A Ca dopant on a Sc site in ordered Sc₀.₁₂₅Al₀.₈₇₅N in Cm (alloy with an ordered atomic arrangement) was studied in DD-RSH-CAM (remark: a lower state may be missing; this method missed its lab check), where its (+1/+2) level relative to the valence band maximum equals 0.80 eV, its (+1/+2) level's depth below the conduction band minimum equals 5.21 eV, its (0/+1) level relative to the valence band maximum equals 1.34 eV, its (0/+1) level's depth below the conduction band minimum equals 4.67 eV, its (−1/0) level relative to the valence band maximum equals 1.94 eV and its (−1/0) level's depth below the conduction band minimum equals 4.07 eV.
A N dopant on an O site paired with Li in an interstitial position in wurtzite OZn in P6₃mc (ground-state configuration in each charge state) was studied in r2SCAN (remark: not checked against measurements), where its (0/+1) level relative to the valence band maximum equals 0.12 eV, its pressure coefficient of the (+1/0) charge transition level with respect to the valence band edge equals -5 meV/GPa and its pressure derivative of the (+1/0) level depth below the conduction-band minimum equals 15 meV/GPa.
A Sr dopant on a Hf site paired with H in an interstitial position in monoclinic HfO₂ (ground-state configuration in each charge state) was studied in r2SCAN (remark: the pair may not be bound; not checked against measurements), where its (−3/−1) level relative to the valence band maximum equals 3.65 eV, its pressure coefficient of the (-1/-3) charge transition level with respect to the valence band edge equals 15 meV/GPa and its pressure derivative of the (-1/-3) level depth below the conduction-band minimum equals -10 meV/GPa.
Within HSE06, free-standing single layer of 1T-ZrSe₂ with one adsorbed selenium atom (remark: one charge is never the lowest in HSE06 (negative U); such values missed their lab check) is found to have a (−1/0) level relative to the valence band maximum of 1.29 eV, a (−1/0) level's depth below the conduction band minimum of -0.08 eV, a (−2/−1) level relative to the valence band maximum of 1.17 eV and a (−2/−1) level's depth below the conduction band minimum of 0.04 eV.
B on Ge's site next to N on Ge's site in diamond-cubic Ge in Fd-3m (net spin 2 μB at charge -2 and 1 μB at charge -3) was studied in HISS (remark: one charge is never the lowest (negative U); the spin is unsure; it has rearranged away from the named sites; the pair isn't bound at some charges; this method missed its lab check), where its (−3/−2) level relative to the valence band maximum equals 0.85 eV and its (−3/−2) level's depth below the conduction band minimum equals 0.21 eV.
Within HISS, a substitutional Pt impurity paired with a substitutional Sb impurity in diamond cubic Si in Fd-3m (net magnetization 0 μB (q = +1), 1 μB (q = 0)) (remark: this method missed its lab check) is found to have a (0/+1) level relative to the valence band maximum of 0.69 eV and a (0/+1) level's depth below the conduction band minimum of 0.74 eV.
Within HISS, a N dopant on an O site in cubic O₃Sc₂ in Ia-3 (net magnetization 1 μB (q = +2), 0 μB (q = +1)) (remark: this method missed its lab check) is found to have a (+1/+2) level relative to the valence band maximum of 2.46 eV and a (+1/+2) level's depth below the conduction band minimum of 4.19 eV.
Within DD-RSH-CAM, Au on Si's site in HfSiO4 in I41/amd (remark: spin-orbit coupling matters here, and is left out; less sure for a partly filled d or f shell) is found to have a (−3/−2) level relative to the valence band maximum of 5.40 eV and a (−3/−2) level's depth below the conduction band minimum of 3.49 eV.
A Pd dopant on an Y site in Al₃N₄Y in Cm (alloy with an ordered atomic arrangement) was studied in HSE06 (remark: less sure for a partly filled d or f shell; the host's gap may be too narrow), where its (−2/−1) level relative to the valence band maximum equals 2.85 eV and its (−2/−1) level's depth below the conduction band minimum equals 0.88 eV.
Nb on Mo's site beside O on Te's site in free-standing monolayer 2H-MoTe2 was studied in rev-vdW-DF2 (remark: such values missed their lab check), where its (0/+1) level relative to the valence band maximum equals -0.23 eV, its (0/+1) level's depth below the conduction band minimum equals 1.34 eV, its vacuum-referenced (+1/0) charge transition level equals -5.31 eV, its (−1/0) level relative to the valence band maximum equals 0.37 eV, its (−1/0) level's depth below the conduction band minimum equals 0.74 eV and its vacuum-referenced (0/-1) charge transition level equals -4.71 eV.
Within DD-RSH-CAM, a Li dopant on a Mo site in 3R-MoS₂ is found to have a (−1/0) level relative to the valence band maximum of 0.13 eV, a (−1/0) level's depth below the conduction band minimum of 1.19 eV, a (−2/−1) level relative to the valence band maximum of 0.75 eV and a (−2/−1) level's depth below the conduction band minimum of 0.57 eV.
Interstitial Ru in Al7BN8 in Cm (an ordered alloy) was studied in HSE06 (remark: a lower state may be missing; less sure for a partly filled d or f shell; the host's gap may be too narrow; this method missed its lab check), where its (+2/+3) level relative to the valence band maximum equals 0.83 eV, its (+2/+3) level's depth below the conduction band minimum equals 4.21 eV, its (0/+2) level relative to the valence band maximum equals 2.14 eV, its (0/+2) level's depth below the conduction band minimum equals 2.91 eV, its (−1/0) level relative to the valence band maximum equals 3.47 eV and its (−1/0) level's depth below the conduction band minimum equals 1.57 eV.
A substitutional Mg impurity in cubic diamond (C) (net magnetization 1 μB (q = -1), 0 μB (q = -2)) was studied in HISS (remark: this method missed its lab check), where its (−2/−1) level relative to the valence band maximum equals 3.26 eV and its (−2/−1) level's depth below the conduction band minimum equals 2.76 eV.
Rh on Mg's site in Mg3CdTe4 in P-43m (an ordered alloy) was studied in r2SCAN+rVV10 with HSE06 band edges (remark: spin-orbit coupling matters here, and is left out; less sure for a partly filled d or f shell; the host's gap may be too narrow), where its (0/+1) level relative to the valence band maximum equals 0.62 eV, its (0/+1) level's depth below the conduction band minimum equals 2.14 eV, its (−1/0) level relative to the valence band maximum equals 1.90 eV and its (−1/0) level's depth below the conduction band minimum equals 0.85 eV.
Within DD-r2SCAN, a Br dopant on an O site in monoclinic Ga₂O₃ (3-fold Ga-coordinated O site, mean distance 1.91 Å, total magnetic moment 0 μB for q = +3 and 1 μB for q = +2) (remark: one charge is never the lowest (negative U)) is found to have a (+2/+3) level relative to the valence band maximum of 1.00 eV and a (+2/+3) level's depth below the conduction band minimum of 4.54 eV.
Within DD-RSH-CAM, Li on Al's site in InAl3P4 in P-43m (an ordered alloy) (remark: a charge may not be stable) is found to have a (+2/+4) level relative to the valence band maximum of 0.24 eV and a (+2/+4) level's depth below the conduction band minimum of 2.31 eV.
Within HSE06, a Nb dopant on a Zn site in TeZn in F-43m (remark: spin-orbit coupling matters here, and is left out; less sure for a partly filled d or f shell) is found to have a (0/+1) level relative to the valence band maximum of 1.40 eV and a (0/+1) level's depth below the conduction band minimum of 0.92 eV.
A F dopant on a Se site in ordered Mg₀.₁₂₅Zn₀.₈₇₅Se in F-43m (ordered alloy, 16e site, first shell of 3 Zn and 1 Mg atoms, mean neighbour distance 2.47 Å) was studied in DD-RSH-CAM (remark: this method missed its lab check), where its (−1/+1) level relative to the valence band maximum equals 2.52 eV and its (−1/+1) level's depth below the conduction band minimum equals 0.68 eV.
Within r2SCAN, a F dopant on an O site paired with a La dopant on a Hf site in ordered Hf₀.₅Zr₀.₅O₂ in Pc (chemically ordered alloy, most stable configuration at every charge state) (remark: not checked against measurements) is found to have a (−2/−1) level relative to the valence band maximum of 4.45 eV, a pressure coefficient of the (-1/-2) charge transition level with respect to the valence band edge of 12 meV/GPa and a pressure derivative of the (-1/-2) level depth below the conduction-band minimum of 1 meV/GPa.
A Cu dopant on a Zn site in zinc-blende SeZn (ground-state configuration in each charge state) was studied in DD-r2SCAN (remark: not checked against measurements), where its (−1/0) level relative to the valence band maximum equals 0.87 eV, its pressure coefficient of the (0/-1) charge transition level with respect to the valence band edge equals -10 meV/GPa and its pressure derivative of the (0/-1) level depth below the conduction-band minimum equals 79 meV/GPa. As measured, SeZn (F-43m) has a defect level above the valence band of 0.7 eV (for Cu, acceptor, approximate).
Within HSE06, an Al dopant on a Si site paired with F in an interstitial position in alpha-quartz O₂Si in P3₂21 (net magnetization 1 μB (q = +1), 0 μB (q = 0)) (remark: the same atoms are lower as another defect) is found to have a (0/+1) level relative to the valence band maximum of 0.12 eV and a (0/+1) level's depth below the conduction band minimum of 7.70 eV.
Within r2SCAN+rVV10 on r2SCAN geometries, an interstitial Sb atom in sp²-bonded a-BN (averaged over the lowest-energy site in each cell) (remark: not checked against measurements; the glass is a bond-switching model; the guest binds to a flaw of the glass in some cells) is found to have a (+1/+2) level relative to the valence band maximum of 0.39 eV and a (0/+1) level relative to the valence band maximum of 0.45 eV.
Within DD-r2SCAN, a Mg dopant on a Si site paired with a vanadium dopant on a Si site in 4H-CSi (ground-state configuration in each charge state) (remark: its two charges lie on unlike sites or axes; not checked against measurements) is found to have a (−2/−1) level relative to the valence band maximum of 2.17 eV, a pressure coefficient of the (-1/-2) charge transition level with respect to the valence band edge of 15 meV/GPa and a pressure derivative of the (-1/-2) level depth below the conduction-band minimum of -12 meV/GPa.
An Ir dopant on a Ti site in rhombohedral BaO₃Ti was studied in r2SCAN with HSE06 band edges (remark: spin-orbit coupling matters here, and is left out; less sure for a partly filled d or f shell; an unsure finite-size correction; the carriers may be the host's own; a charge may not be stable; the host's gap is unsure), where its (+4/+5) level relative to the valence band maximum equals 0.36 eV and its (+4/+5) level's depth below the conduction band minimum equals 3.60 eV.
A Pt dopant on a Ge site in alpha-quartz GeO₂ was studied in r2SCAN with HSE06 band edges (remark: spin-orbit coupling matters here, and is left out; less sure for a partly filled d or f shell; a charge may not be stable; an unsure finite-size correction; the host's gap may be too narrow), where its (−3/−2) level relative to the valence band maximum equals 5.24 eV and its (−3/−2) level's depth below the conduction band minimum equals 0.24 eV.
Within DD-r2SCAN, a Ta dopant on a Ga site in zinc-blende AsGa (net magnetization 1 μB (q = +1), 2 μB (q = 0)) is found to have a (0/+1) level relative to the valence band maximum of 0.51 eV and a (0/+1) level's depth below the conduction band minimum of 0.84 eV.
Pd in an interstitial position in Al₂MgO₄ spinel was studied in G0W0@r2SCAN + r2SCAN relaxation energies (remark: a lower state may be missing; less sure for a partly filled d or f shell; the host's gap may be too narrow; not converged with the cell's size; not checked against measurements), where its (0/+1) level relative to the valence band maximum equals 4.72 eV and its (−2/0) level relative to the valence band maximum equals 7.41 eV.
substitutional phosphorus on the selenium sublattice of an unsupported 2H-WSe₂ monolayer at 4% tensile biaxial strain was studied in dielectric-dependent range-separated hybrid r2SCAN (remark: such values missed their lab check), where its (−1/0) level relative to the valence band maximum equals 0.99 eV, its (−1/0) level's depth below the conduction band minimum equals 0.96 eV and its vacuum-referenced (0/-1) charge transition level equals -4.85 eV.
Interstitial C in monoclinic ZrO2 in P21/c (net spin 1 μB at charge -3 and 0 μB at charge -4, in a metastable form at charge -4) was studied in DD-r2SCAN (remark: one charge is never the lowest (negative U); the same atoms are lower as another defect), where its (−4/−3) level relative to the valence band maximum equals 4.74 eV and its (−4/−3) level's depth below the conduction band minimum equals 1.27 eV.
Within r2SCAN with HSE06 band edges, Mn in an interstitial position in wurtzite InN in P6₃mc (remark: an unsure finite-size correction; a lower state may be missing; less sure for a partly filled d or f shell; a charge may not be stable; this method missed its lab check) is found to have a (+2/+3) level relative to the valence band maximum of 0.03 eV and a (+2/+3) level's depth below the conduction band minimum of 0.65 eV.
A B dopant on a Mg site paired with a Ti dopant on a Mg site in MgO in Fm-3m (ground-state configuration in each charge state) was studied in HSE06 (remark: not checked against measurements), where its (+2/+3) level relative to the valence band maximum equals 3.03 eV.
A Sc dopant on an Y site in rhombohedral FOY in R-3m was studied in HSE06 (remark: less sure for a partly filled d or f shell; the carriers may be the host's own; a charge may not be stable; the host's gap may be too narrow), where its (+2/+3) level relative to the valence band maximum equals 0.30 eV and its (+2/+3) level's depth below the conduction band minimum equals 6.33 eV.